NaAlF4 (Cmcm) was studied in PBE0, where its theoretical band gap equals 9.9 eV. TmMg3 (Fm-3m) was studied in r2SCAN meta-GGA (remark: 4f moments left out), where its magnetic moment equals 0.0 μB per atom. Within a learned potential, on a structure that the potential relaxed and DFT didn't, Rh3BeAl3 (R-3) is found to have a V_MLIP (MLIP-relaxed geometry, not DFT-relaxed) of 12.60 Å³/atom, a MLFF formation energy E_form of the MLFF-optimised structure without DFT re-optimisation of -0.883 eV per atom and a MLIP energy above competing phases (MLIP-relaxed structure, no DFT relaxation) of 130 meV per atom. Within r2SCAN meta-GGA, TlAuF4 (P4/mbm) is found to have a D_calc of 7.18 g/cm³, an energy relative to the most stable decomposition products of 42 meV per atom and an atomisation energy per atom of 3.06 eV per atom. Within r2SCAN meta-GGA, Cs2NaSbF6 (Fm-3m) is found to have an average volume per atom of 19 Å³/atom. Within HSE06 hybrid DFT, ZrNF (P21/c) is found to have an average volume per atom of 13 Å³/atom. Na2P3 (Fmmm) was studied in the learned potential PET-MAD, at its own relaxed structure and not DFT's, where its atomic volume predicted by a machine-learning interatomic potential equals 21.89 Å³/atom, its formation energy predicted by a machine-learning potential equals -0.429 eV per atom and its ΔE above competing phases (ML potential) equals 20 meV per atom. Within r2SCAN meta-GGA, Cs5Al4F17 (P4/mmm) is found to have a heat of formation of -3.6 eV per atom.